Calculated properties

| formula | symmetry | system | method | result |
|---|---|---|---|---|
| Sc3P | Pnma | Hf(Sc) defect (3-fold site), 1 in 24 | rev-vdW-DF2 | near-Fermi-level density of states (DOS, window half-width ≈ 0.4 eV) 1.071 states/eV per atom |
| AuCuLaGe2 | I-4m2 | La(i)^0 defect, 25-atom cell | vdW-DF-cx | near-Fermi-level density of states (DOS, window half-width ≈ 0.4 eV) 0.337 states/eV per atom |
| Y5Ge2O12 | C2/m | Ti(Y) defect (site 2 of 3), 1 in 10 | GGA-PBEsol | near-Fermi-level density of states (DOS, window half-width ≈ 0.4 eV) 0.539 states/eV per atom; spin polarization near the Fermi level -7.50 %; total magnetization of the cell 0.661 μB; largest single-site spin moment (m_max) 0.059 μB |
| Mg2Pd3Sb | P-3m1 | - | MS-PBEl | near-Fermi-level density of states (DOS, window half-width ≈ 0.4 eV) 0.362 states/eV per atom |
| Hf3TiC2S2 | P3m1 | B substituting for C (next to 3 Hf and 3 Ti), 1 in 8 | r²SCAN | near-Fermi-level density of states (DOS, window half-width ≈ 0.4 eV) 0.223 states/eV per atom |
| MnFeCo2Ni4 | P-4m2 | - | GGA-PBEsol | near-Fermi-level density of states (DOS, window half-width ≈ 0.4 eV) 1.098 states/eV per atom; spin polarization near the Fermi level -4.84 %; largest single-site spin moment (m_max) 2.848 μB |
| La3RhPt2Sn3 | P31m | neutral Sn vacancy, 27-atom cell | HSE | near-Fermi-level density of states (DOS, window half-width ≈ 0.4 eV) 0.377 states/eV per atom |
| CrW3CN3 | P3m1 | Cr(W)^0 defect (site 2 of 3), 32-atom cell | r²SCAN | near-Fermi-level density of states (DOS, window half-width ≈ 0.4 eV) 0.533 states/eV per atom |